Computed values

Compound  Symmetry  Case  Method  Remark  Work function Φ [eV]
RhSi  Pnma  (011) surface, outer planes as cut: Rh2/Rh2/Si2/Si2 at depths of 0.0/0.3/1.0/2.1 Å, axes: 5.6 × 3.1 × 6.4 Å  RPBE//rev-vdW-DF2  not checked against measurements  4.46